First-principles data

Task: estimate the G0W0@ωB97X-D3(BJ)//ωB97X-D3(BJ) result for gaseous PFCl2 (name: dichlorofluorophosphine).
Answer: ionization energy of occupied level 1, counted from the highest, degenerate levels grouped 10.9 eV, ionization energy of occupied level 2, counted from the highest, degenerate levels grouped 12.1 eV, ionization energy of occupied level 3, counted from the highest, degenerate levels grouped 12.5 eV, ionization energy of occupied level 4, counted from the highest, degenerate levels grouped 13.1 eV, ionization energy of occupied level 5, counted from the highest, degenerate levels grouped 13.8 eV and ionization energy of occupied level 6, counted from the highest, degenerate levels grouped 14.7 eV

Q: What does G0W0@ωB97X-D3(BJ)//ωB97X-D3(BJ) give for gaseous Sb(SiMe3)Cl2 (name: dichloro(trimethylsilyl)antimony)?
A: The ionization energy of occupied level 1, counted from the highest, degenerate levels grouped is 8.7 eV.

Q: What does G0W0@ωB97X-D3(BJ)//ωB97X-D3(BJ) give for gaseous B(allyl)Cl2 (name: (allyl)dichloroborane)?
A: The ionization energy of occupied level 1, counted from the highest, degenerate levels grouped is 10.0 eV, the ionization energy of occupied level 2, counted from the highest, degenerate levels grouped is 11.7 eV, the ionization energy of occupied level 3, counted from the highest, degenerate levels grouped is 11.9 eV, the ionization energy of occupied level 4, counted from the highest, degenerate levels grouped is 12.2 eV, the ionization energy of occupied level 5, counted from the highest, degenerate levels grouped is 12.8 eV and the ionization energy of occupied level 6, counted from the highest, degenerate levels grouped is 13.0 eV.

Task: estimate the G0W0@ωB97X-D3(BJ)//ωB97X-D3(BJ) result for gaseous FeI2(CO) (name: carbonyldiiodoiron) (remark: not checked against measurements).
Answer: ionization energy of occupied level 1, counted from the highest, degenerate levels grouped 9.5 eV, ionization energy of occupied level 2, counted from the highest, degenerate levels grouped 9.6 eV, ionization energy of occupied level 3, counted from the highest, degenerate levels grouped 9.7 eV, ionization energy of occupied level 4, counted from the highest, degenerate levels grouped 9.7 eV, ionization energy of occupied level 5, counted from the highest, degenerate levels grouped 9.8 eV and ionization energy of occupied level 6, counted from the highest, degenerate levels grouped 10.0 eV

Q: What does G0W0@ωB97X-D3(BJ)//ωB97X-D3(BJ) give for gaseous B(PH3) (name: (phosphine)boron) (remark: not checked against measurements; a ground state's spin is unsure)?
A: The ionization energy of occupied level 1, counted from the highest, degenerate levels grouped is 7.1 eV, the ionization energy of occupied level 2, counted from the highest, degenerate levels grouped is 8.4 eV, the ionization energy of occupied level 3, counted from the highest, degenerate levels grouped is 9.0 eV, the ionization energy of occupied level 4, counted from the highest, degenerate levels grouped is 14.3 eV, the ionization energy of occupied level 5, counted from the highest, degenerate levels grouped is 14.7 eV and the ionization energy of occupied level 6, counted from the highest, degenerate levels grouped is 14.9 eV.

Task: estimate the G0W0@ωB97X-D3(BJ)//ωB97X-D3(BJ) result for gaseous HfCl4(OMe2) (name: tetrachloro(dimethyl ether)hafnium) (remark: not checked against measurements).
Answer: ionization energy of occupied level 1, counted from the highest, degenerate levels grouped 11.2 eV, ionization energy of occupied level 2, counted from the highest, degenerate levels grouped 11.7 eV, ionization energy of occupied level 3, counted from the highest, degenerate levels grouped 11.8 eV, ionization energy of occupied level 4, counted from the highest, degenerate levels grouped 12.2 eV, ionization energy of occupied level 5, counted from the highest, degenerate levels grouped 12.3 eV and ionization energy of occupied level 6, counted from the highest, degenerate levels grouped 12.5 eV

Task: estimate the G0W0@ωB97X-D3(BJ)//ωB97X-D3(BJ) result for gaseous Ga(NH2)2 (name: diamidogallium) (remark: not checked against measurements).
Answer: ionization energy of occupied level 1, counted from the highest, degenerate levels grouped 7.9 eV, ionization energy of occupied level 2, counted from the highest, degenerate levels grouped 9.5 eV, ionization energy of occupied level 3, counted from the highest, degenerate levels grouped 9.8 eV, ionization energy of occupied level 4, counted from the highest, degenerate levels grouped 10.0 eV, ionization energy of occupied level 5, counted from the highest, degenerate levels grouped 10.2 eV and ionization energy of occupied level 6, counted from the highest, degenerate levels grouped 12.5 eV

Q: What does G0W0@ωB97X-D3(BJ)//ωB97X-D3(BJ) give for gaseous Mo(C6H6) (name: (benzene)molybdenum) (remark: not checked against measurements)?
A: The ionization energy of occupied level 1, counted from the highest, degenerate levels grouped is 5.8 eV, the ionization energy of occupied level 2, counted from the highest, degenerate levels grouped is 6.4 eV, the ionization energy of occupied level 3, counted from the highest, degenerate levels grouped is 9.9 eV, the ionization energy of occupied level 4, counted from the highest, degenerate levels grouped is 11.9 eV, the ionization energy of occupied level 5, counted from the highest, degenerate levels grouped is 12.2 eV and the ionization energy of occupied level 6, counted from the highest, degenerate levels grouped is 14.2 eV.